First-principles data

niobium diarsenide (NbAs2) [C2/m] was studied in DFT (r2SCAN), where its modulus of rigidity (G) equals 97 GPa and its Young's modulus (Y) equals 235 GPa. Within r2SCAN+U+rVV10, vanadium tetrafluoride (VF4) [Pmna] is found to have a modulus of rigidity (G) of 22 GPa and a Young's modulus (Y) of 53 GPa. ordered Mg0.5Cd0.5Se0.25S0.75 [R3m] was studied in DFT (r2SCAN), where its modulus of rigidity (G) equals 18 GPa and its Young's modulus (Y) equals 49 GPa. Within r2SCAN+rVV10, GeAs2Se4 [R-3m] is found to have a modulus of rigidity (G) of 29 GPa and a Young's modulus (Y) of 72 GPa. SnGe2Te3 [P3m1] was studied in r2SCAN+rVV10, where its modulus of rigidity (G) equals 26 GPa and its Young's modulus (Y) equals 62 GPa. Within DFT (r2SCAN), NaSn2S4 [R-3m] is found to have a modulus of rigidity (G) of 14 GPa and a Young's modulus (Y) of 35 GPa. Er2Mo2O7 [I41/a] was studied in r2SCAN+U, where its modulus of rigidity (G) equals 96 GPa and its Young's modulus (Y) equals 248 GPa. TbPoF [P213] was studied in DFT (r2SCAN), where its modulus of rigidity (G) equals 20 GPa and its Young's modulus (Y) equals 54 GPa. Within r2SCAN+rVV10, PbHg3Ti4O12 [R-3] is found to have a modulus of rigidity (G) of 76 GPa and a Young's modulus (Y) of 198 GPa. Cu2CdWO6 [Pbca] was studied in r2SCAN+U, where its modulus of rigidity (G) equals 44 GPa and its Young's modulus (Y) equals 116 GPa. Within DFT (r2SCAN), NaB12 [Fm-3m] is found to have a modulus of rigidity (G) of 79 GPa and a Young's modulus (Y) of 208 GPa. MgHfZrN3 [Imm2] was studied in DFT (r2SCAN), where its modulus of rigidity (G) equals 169 GPa and its Young's modulus (Y) equals 408 GPa. GaCr2Te4 [Fd-3m] was studied in DFT (r2SCAN), where its modulus of rigidity (G) equals 22 GPa and its Young's modulus (Y) equals 57 GPa. SnV4O9 [P4/n] was studied in r2SCAN+U, where its modulus of rigidity (G) equals 40.4 GPa and its Young's modulus (Y) equals 97.2 GPa. Within r2SCAN+rVV10, MgBe4Se5 [P21] is found to have a modulus of rigidity (G) of 42 GPa and a Young's modulus (Y) of 105 GPa. Within DFT (r2SCAN), Pt5Te4 [P21/c] is found to have a modulus of rigidity (G) of 40 GPa and a Young's modulus (Y) of 109 GPa. Mn2Si13C11N4 [Cmc21] was studied in DFT (r2SCAN), where its modulus of rigidity (G) equals 154 GPa and its Young's modulus (Y) equals 374 GPa. CuGa3P2S2 [Pm] was studied in DFT (r2SCAN), where its modulus of rigidity (G) equals 47 GPa and its Young's modulus (Y) equals 119 GPa. Within DFT (r2SCAN), V3MoN4 [P-6m2] is found to have a modulus of rigidity (G) of 269 GPa and a Young's modulus (Y) of 647 GPa. CaMg5Ta2O2N6 [Pc] was studied in DFT (PBEsol), where its modulus of rigidity (G) equals 83 GPa and its Young's modulus (Y) equals 209 GPa. AgCuB2Se4 [P2221] was studied in DFT (r2SCAN), where its modulus of rigidity (G) equals 33 GPa and its Young's modulus (Y) equals 87 GPa. Ge3SiO8 [P32] was studied in DFT (r2SCAN), where its modulus of rigidity (G) equals 31 GPa and its Young's modulus (Y) equals 75 GPa. Within DFT (r2SCAN), TiIr2Be [Fm-3m] is found to have a modulus of rigidity (G) of 139 GPa and a Young's modulus (Y) of 354 GPa. VIrSi [F-43m] was studied in DFT (r2SCAN), where its modulus of rigidity (G) equals 89 GPa and its Young's modulus (Y) equals 234 GPa. Within DFT (r2SCAN), MgZn2-type DyMg2 is found to have a modulus of rigidity (G) of 26 GPa and a Young's modulus (Y) of 66 GPa. cubic nickel diphosphide [Pa-3] was studied in DFT (r2SCAN), where its modulus of rigidity (G) equals 120 GPa and its Young's modulus (Y) equals 287 GPa. CaCuP [P63/mmc] was studied in r2SCAN+rVV10, where its modulus of rigidity (G) equals 59 GPa and its Young's modulus (Y) equals 143 GPa. Within r2SCAN+rVV10, PbSnS2 [Pmc21] is found to have a modulus of rigidity (G) of 22 GPa and a Young's modulus (Y) of 54 GPa. Within r2SCAN+rVV10, arsenic telluride (As2Te3) [P21/c] is found to have a modulus of rigidity (G) of 9 GPa and a Young's modulus (Y) of 23 GPa. MnCoB2 [Pmn21] was studied in DFT (r2SCAN), where its modulus of rigidity (G) equals 161 GPa and its Young's modulus (Y) equals 400 GPa. Within r2SCAN+rVV10, AgBi5Te2 [R3m] is found to have a modulus of rigidity (G) of 12 GPa and a Young's modulus (Y) of 33 GPa. RaPrCuS3 [Pnma] was studied in r2SCAN+rVV10, where its modulus of rigidity (G) equals 23 GPa and its Young's modulus (Y) equals 60 GPa.